Calculated properties

Zr2MoHfSi4 (space group Pm)
functional: SCAN
volume per atom: 16.4 Å3/atom

Tl3AsSe2S (space group Cm), uniaxially strained by +0.8% along [001]
functional: DFT (LDA)
volume per atom: 26.1 Å3/atom